According to TASK, an O vacancy decorated with 2 H near the interface of amorphous SiO₂ on amorphous InGaZnO₄ (model no. 2) (2.3 Å from interface 1 on the amorphous InGaZnO₄ side) (remark: one site in one model; one charge is only metastable; the glass itself may hold the carrier; the passivant doesn't stay bonded at the defect; the defect moves or rebonds away from this site; an unsure charge correction; its depth differs with its charge; the same calculation in HSE06 missed its lab check) has a transition level above valence band of amorphous InGaZnO4 (+4/+2) of 2.55 eV.